Computed values

formula, space group, case, method, remark, result
AlAu, "P21/m, no. 11", "V_Au–V_Al complex, β = 92°", DFT (PBEsol), not checked against measurements, binding energy (positive if they attract) (Al vacancy and Au vacancy) 0.22 eV
Cr_W–H_ad complex in free-standing monolayer 2H-WS2, -, -, r²SCAN+rVV10, not checked against measurements, binding energy (positive if they attract) (between neutral defects) 1.05 eV
Re on Mo's site beside a vacancy of Te in free-standing monolayer 2H-MoTe2, -, -, HSE06 hybrid DFT, not checked against measurements, binding energy (positive if they attract) (between neutral defects) 0.51 eV
Nb on Mo's site beside O on S's site in free-standing monolayer 2H-MoS2, -, -, r²SCAN+rVV10, not checked against measurements, binding energy (positive if they attract) (between neutral defects) 0.32 eV
Ta on Zr's site beside an adatom of H in free-standing monolayer 1T-ZrS2, -, -, HSE06 hybrid DFT, not checked against measurements, binding energy (positive if they attract) (between neutral defects) 0.39 eV
Ru2Si, "Pnma, no. 62", V_Ru–V_Si complex, RPBE, not checked against measurements; its lowest form is 2 × Ru vacancy plus Ru on Si's site, binding energy (positive if they attract) (2 × Ru vacancy and Ru on Si's site) 0.54 eV
LiAl, Fd-3m, Al vacancy, r2SCAN meta-GGA, not checked against measurements; its lowest form is Li vacancy plus Li on Al's site, binding energy (positive if they attract) (Li vacancy and Li on Al's site) -0.11 eV
NiAl3, "Pnma, no. 62", Al–vacancy pair on the Ni sublattice, RPBE, not checked against measurements, binding energy (positive if they attract) (Ni vacancy and Al on Ni's site) 0.08 eV
free-standing 2H-MoSe2 monolayer with Mo replacing one Se atom and a neighbouring Se atom missing from the same plane, -, -, HSE06 hybrid DFT, not checked against measurements, binding energy (positive if they attract) (between neutral defects) 0.48 eV
Al3Zr, I4/mmm, "Al on Zr's site paired with one Zr vacancy, D023 structure", RPBE, not checked against measurements, binding energy (positive if they attract) (Zr vacancy and Al on Zr's site) 0.09 eV
a vacancy of S beside a vacancy of S across the layer in free-standing monolayer 1T-SnS2, -, -, r²SCAN+rVV10, depends on the cell's size; not checked against measurements, binding energy (positive if they attract) (between neutral defects) 1.35 eV
in-plane S divacancy in free-standing puckered monolayer SnS, -, -, HSE06 hybrid DFT, the same atoms are lower as another defect; not checked against measurements, binding energy (positive if they attract) (between neutral defects) 0.33 eV
TiAl2, "Cmmm, no. 65", "Al–vacancy pair on the Ti sublattice, in the setting with a < b", DFT (PBEsol), not checked against measurements, binding energy (positive if they attract) (Ti vacancy and Al on Ti's site) 0.15 eV
O_Se in the top Se plane paired with the nearest-site O_Se in the bottom plane of free-standing ML 2H-WSe2, -, -, HSE06 hybrid DFT, not checked against measurements, binding energy (positive if they attract) (between neutral defects) 0.25 eV
pentatitanium trisilicide, "P63/mcm, no. 193", Ti–vacancy pair on the Si sublattice, DFT (PBEsol), not checked against measurements, binding energy (positive if they attract) (Si vacancy and Ti on Si's site) 0.31 eV
Mo3Al8, "C2/m, no. 12", "V_Al–V_Mo complex, β = 101°", DFT (PBEsol), not checked against measurements, binding energy (positive if they attract) (Al vacancy and Mo vacancy) 0.79 eV
CaAl4, "I4/mmm, no. 139", Ca–vacancy pair on the Al sublattice, r2SCAN meta-GGA, not checked against measurements, binding energy (positive if they attract) (Al vacancy and Ca on Al's site) 1.36 eV
AlHf, "Cmcm, no. 63", Al–vacancy pair on the Hf sublattice, RPBE, not checked against measurements; its lowest form is Al vacancy plus 2 × Al on Hf's site, binding energy (positive if they attract) (Al vacancy and 2 × Al on Hf's site) 0.77 eV
YSi, Cmcm, Si on Y's site paired with one Y vacancy, r2SCAN meta-GGA, not checked against measurements, binding energy (positive if they attract) (Y vacancy and Si on Y's site) 0.25 eV
a vacancy of Se beside a vacancy of Se in the same plane in free-standing monolayer SnSe (puckered), -, -, HSE06 hybrid DFT, not checked against measurements, binding energy (positive if they attract) (between neutral defects) 0.28 eV
pentatungsten trisilicide, "I4/mcm, no. 140", Si–vacancy pair on the W sublattice, RPBE, not checked against measurements, binding energy (positive if they attract) (W vacancy and Si on W's site) -0.47 eV
intra-sublayer Se divacancy in free-standing 1T-phase monolayer PtSe2, -, -, r²SCAN+rVV10, depends on the cell's size; not checked against measurements, binding energy (positive if they attract) (between neutral defects) -0.08 eV
titanium disilicide, "Cmcm, no. 63", V_Ti–V_Si complex, RPBE, not checked against measurements, binding energy (positive if they attract) (Si vacancy and Ti vacancy) -0.19 eV
Al3Ni5, "Cmmm, no. 65", "V_Ni–V_Al complex, in the setting with a < b", RPBE, not checked against measurements, binding energy (positive if they attract) (Al vacancy and Ni vacancy) 0.00 eV
YAl2, "Fd-3m, no. 227", V_Al–V_Y complex, RPBE, not checked against measurements, binding energy (positive if they attract) (Al vacancy and Y vacancy) 0.24 eV
PtAl, P213, Al on Pt's site paired with one Pt vacancy, r2SCAN meta-GGA, not checked against measurements, binding energy (positive if they attract) (Pt vacancy and Al on Pt's site) 0.10 eV
palladium monosilicide, "Pnma, no. 62", Pd–vacancy pair on the Si sublattice, DFT (PBEsol), not checked against measurements, binding energy (positive if they attract) (Si vacancy and Pd on Si's site) -0.18 eV
a vacancy of Te beside a vacancy of Te across the layer in free-standing monolayer 2H-WTe2, -, -, rev-vdW-DF2, not checked against measurements, binding energy (positive if they attract) (between neutral defects) 1.02 eV
AlRe2, "I4/mmm, no. 139", V_Re–V_Al complex, r2SCAN meta-GGA, not checked against measurements; uses lower magnetic states in which it wasn't relaxed, binding energy (positive if they attract) (Al vacancy and Re vacancy) 0.08 eV
AlMo3, "Pm-3n, no. 223", V_Mo–V_Al complex, r2SCAN meta-GGA, not checked against measurements, binding energy (positive if they attract) (Al vacancy and Mo vacancy) -0.05 eV
YAl3, "P63/mmc, no. 194", V_Al–V_Y complex, RPBE, not checked against measurements, binding energy (positive if they attract) (Al vacancy and Y vacancy) 0.08 eV
vacancy of Sb beside a vacancy of Sb in free-standing monolayer antimonene (buckled honeycomb), -, -, HSE06 hybrid DFT, depends on the cell's size; not checked against measurements, binding energy (positive if they attract) (between neutral defects) 1.54 eV